{"formula": "OH-terminated amorphous InGaZnO4 (6.9 OH nm⁻²)", "case": "reaction O-H* + Sn(tBu)(NMe2)3 → O-Sn(tBu)(NMe2)2* + HNMe2 (first ligand exchange), lateral cell size 1.16 nm²", "xc": "RPBE//r²SCAN+rVV10", "remark": "r2SCAN+rVV10 missed its lab check on barriers; a barrierless path may exist; one patch of a glass that a learned potential made", "activation barrier (from the adsorbed state) [eV]": 0.51, "transition-state energy (relative to the separated reactants) [eV]": 1.06, "reverse barrier (from the adsorbed products) [eV]": 0.74, "overall barrier (largest rise from any state to a later one, desorption included) [eV]": 1.06}
{"formula": "reaction HI* → H* + I* on Ru(0001) precovered with 0.6 cymene per nm²", "case": "1.59 nm² cell, cymene: p-cymene", "xc": "RPBE//rev-vdW-DF2", "remark": "the path may rise further; only an estimate, as no saddle converged", "reverse activation barrier from the separately adsorbed products [eV]": 2.27}